Within rev-vdW-DF2, 5L MoS2 (AbA BaB AcA BaB AbA) (stacking listed bottom to top, anions in uppercase) (remark: not checked against measurements) is found to have a VBM relative to the vacuum level above of -5.503 eV and a vacuum-aligned CBM (top-side vacuum reference) of -4.570 eV. trisilylamine adsorbed on bare NiAl(110) (coverage 1.08 per nm², intact) was studied in r2SCAN+rVV10 (remark: at best metastable, as a reacted form is lower in r2SCAN+rVV10), where its net Bader charge of the adsorbate equals -0.07 e and its change in surface work function due to the adsorbate equals -0.27 eV. Within DFT-r2SCAN, an O atom (bonded to 2 In and 1 Ga at 1.82 to 2.15 Å) in amorphous InGaZnO4 of low density (4.75 g/cm³) (defect-free, quenched sample 2) (remark: such values missed their lab check; a learned potential made the glass) is found to have a C_Q (e²qQ/h) of ¹⁷O of 4.86 MHz and a ηQ of 0.33. Within ωB97X-D3(BJ), gaseous AsEt3⁺ (doublet, cation of: triethylarsine) is found to have a Hirshfeld charge on As of 0.50 e, a Hirshfeld charge per ethyl ligand of 0.17 e, a Hirshfeld spin population on the As atom of 0.71 and a Hirshfeld spin population on each ethyl ligand of 0.1.